| compound | space group | theory | remark | result | lab value |
|---|---|---|---|---|---|
| AgAu2Al2 | P-1 | r²SCAN | - | DOS at the Fermi level 0.22 per eV per atom | - |
| Y$_4$Rh$_2$CuGa | P4/mmm | r²SCAN | - | reflectivity at 450 nm 37 %; reflectivity at 550 nm 35 %; reflectivity at 633 nm 42 %; reflectivity at 650 nm 44 % | - |
| CuTaS$_3$ | Pnma | r2SCAN + spin-orbit coupling | - | valence-band spin splitting 0.00 meV; VB spin-splitting coefficient α 0.00 eV Å; conduction-band spin splitting Δ$_c$ 0.00 meV; spin-splitting parameter α of the conduction band 0.00 eV Å | - |
| Mo$_2$Rh$_6$Pt | C2/m | r²SCAN | - | interband contribution to ε$_2$ at 0.5 eV 209; interband contribution to ε$_2$ at 0.75 eV 130; interband contribution to ε$_2$ at 1 eV 78; interband contribution to ε$_2$ at 1.25 eV 68; interband contribution to ε$_2$ at 1.5 eV 59; interband contribution to ε$_2$ at 2 eV 50 | - |
| Sc$_4$ZrRh$_5$ | P4/mmm | r²SCAN | metallic, and in good metals electrons carry most of the heat | K/G 3.50; longitudinal wave velocity 5.11 km/s; transverse speed of sound 2.33 km/s; Debye-averaged speed of sound 2.62 km/s; Θ$_D$ 305 K; lower limit of lattice thermal conductivity 0.83 W/m·K | - |
| CaNb6Sn6 | P6/mmm | r²SCAN | - | CIE L* 74; CIELAB a* 4; yellowness (b*) 2; CIE 1976 a,b chroma 4 | - |
| InSiSe$_3$ | C2/m | r2SCAN + spin-orbit coupling | - | valence-band spin splitting 0.00 meV; VB spin-splitting coefficient α 0.00 eV Å; conduction-band spin splitting Δ$_c$ 0.00 meV; spin-splitting parameter α of the conduction band 0.00 eV Å | - |
| NiPt4Ga | Cmmm | r²SCAN | - | mean atomic volume 14.3 Å^3/atom | - |
| FrAtBr2 | R-3m | r2SCAN + spin-orbit coupling | - | valence-band spin splitting 0.00 meV; VB spin-splitting coefficient α 0.00 eV Å; conduction-band spin splitting Δ$_c$ 0.00 meV; spin-splitting parameter α of the conduction band 0.00 eV Å | - |
| Pb$_2$Mn$_2$CrO$_9$ | P-1 | r2SCAN+U | - | 45 component of the elastic stiffness tensor in Voigt notation -4.5 GPa; 46 component of the elastic stiffness tensor in Voigt notation 3.6 GPa; 56 component of the elastic stiffness tensor in Voigt notation 2.4 GPa | - |
| Pd2OF3 | Pm | r²SCAN | - | magnetization M 0.00 Bohr magnetons per atom | - |
| HfTa$_5$W$_6$ | Immm | r²SCAN | - | hyperbolic bandwidth 0.00 eV; mean imaginary dielectric constant ε₂ due to interband transitions at wavelengths of 800 to 2500 nm 21 | - |
| K$_5$ReO$_6$ | C2/m | r²SCAN | - | DOS effective mass m$_d$* of the conduction band 3.1 mₑ; conduction band effective density of states N$_c$ at 300 K 1.3e+20 cm⁻³; energy difference between the first and second conduction bands 0.10 eV; effective mass of a hole (m*$_h$) 11 mₑ; m*$_{DOS}$,h 21 mₑ; effective density of states in the valence band at 300 K 2.4e+21 cm⁻³ | - |
| La3FeAl3Si2 | P-62m | r²SCAN | - | plasma frequency ω$_p$ 0.99 eV; rms Fermi velocity ⟨v_F²⟩^(1/2) 1.63 ×10⁵ m/s; λ × ρ$_0$ 87.6 ×10⁻¹⁶ Ω m²; ħω_p,min 0.94 eV; maximum Drude plasma frequency 1.09 eV; figure of merit ρλ along the optimal transport axis 77.1 ×10⁻¹⁶ Ω m² | - |
| In$_4$As$_3$Se | I-42m | r2SCAN+rVV10 | - | modulus of rigidity 11.3 GPa; Young's modulus 31.5 GPa; Poisson ratio 0.40; density ρ 5.37 g/cm³; bulk modulus of elasticity 50.7 GPa; universal anisotropy 0.08 | - |
| SrMo6Te8 | R-3 | r2SCAN+rVV10 | - | per-atom electron population of the occupied Mo(4d) states 5.3; centroid of the occupied Mo 4d PDOS (E$_F$ = 0) -2.47 eV; per-atom electron population of the occupied Te(5s) states 1.8; centroid of the occupied Te 5s PDOS (E$_F$ = 0) -11.56 eV; per-atom electron population of the occupied Te(5p) states 4.4; centroid of the occupied Te 5p PDOS (E$_F$ = 0) -3.16 eV | - |
| CaCo$_5$Si$_3$ | Cmcm | r²SCAN | - | principal component of the electric field gradient at the calcium site 1.94 ×10²¹ V/m²; EFG asymmetry parameter η at the Ca site 0.46; absolute value of the nuclear quadrupole coupling constant of calcium 1.91 MHz; frequency of the uppermost Ca NQR line 0.400 MHz | - |
| CaAl$_2$Si$_2$ | P-3m1 | r²SCAN | metallic, and in good metals electrons carry most of the heat | K/G 1.42; longitudinal wave velocity 7.39 km/s; transverse speed of sound 4.46 km/s; Debye-averaged speed of sound 4.93 km/s; Θ$_D$ 531 K; lower limit of lattice thermal conductivity 1.2 W/m·K | Debye temperature 390 K (CaAl2Si2 type, calorimetric, relaxation calorimetry) |
| NaH2F3 | Pnma | HSE06 | - | calculated energy band gap 9.65 eV | - |
| Pd$_4$AgAu$_3$ | P2/m | r²SCAN | - | bulk modulus B 161 GPa | - |
| NaIBr | C2/m | r2SCAN+rVV10 | - | DOS effective mass m$_d$* of the conduction band 1.9 mₑ; conduction band effective density of states N$_c$ at 300 K 6.3e+19 cm⁻³; energy difference between the first and second conduction bands 2.75 eV; effective mass of a hole (m*$_h$) 1.3 mₑ; m*$_{DOS}$,h 5.6 mₑ; effective density of states in the valence band at 300 K 3.3e+20 cm⁻³ | - |
| La$_6$RhGe$_2$S$_{14}$ | P1 | r²SCAN | - | saturation magnetization 0.021 T | - |
| Zr2Cu2GeSiAs2 | P-4m2 | r²SCAN | metallic, and in good metals electrons carry most of the heat | electron thermal conductivity k$_e$ at 300 K (WF law) 41 W/m·K; K/G 1.63; longitudinal wave velocity 5.76 km/s; transverse speed of sound 3.35 km/s; Debye-averaged speed of sound 3.72 km/s; Θ$_D$ 436 K; lower limit of lattice thermal conductivity 1.1 W/m·K | - |
| Pd$_8$Al | I4/mmm | r²SCAN | - | mean imaginary dielectric constant ε₂ due to interband transitions at wavelengths of 800 to 2500 nm 43 | - |